Simulation summary

vdW-DF-cx predicts that theta-CuGa2 ((001)-plane biaxial strain: -0.75%) (remark: without LO-TO splitting) has an ω_max(Γ) of 244 cm⁻¹.
PBEsol gives ordered Mg0.25Zn0.75S in P3m1 ((0001) in-plane biaxial strain of +3%, no out-of-plane cell relaxation) (remark: without LO-TO splitting) an ω_max(Γ) of 360 cm⁻¹.
LDA gives CsMgBi in P4/nmm (remark: without LO-TO splitting) an ω_max(Γ) of 250 cm⁻¹.
SevenNet-l3i5 (machine-learned potential) predicts that Ba2SnPbO6 in I4/m (remark: without LO-TO splitting) has an ω_max(Γ) of 623 cm⁻¹.
PET-OMat-S (machine-learned potential) predicts that HfWN2 in P-6m2 (remark: without LO-TO splitting) has an ω_max(Γ) of 546 cm⁻¹.
rev-vdW-DF2 gives YSc2N3 in I4/mmm ((001)-plane biaxial strain: +2.4%) (remark: without LO-TO splitting) an ω_max(Γ) of 597 cm⁻¹.
r²SCAN gives TiRuIrAl in P4mm (+2% uniaxial strain along [110]) (remark: without LO-TO splitting) an ω_max(Γ) of 414 cm⁻¹.
PET-MAD-S 1.6 (machine-learned potential) predicts that VTi3Si8 in Amm2 (remark: without LO-TO splitting) has an ω_max(Γ) of 478 cm⁻¹.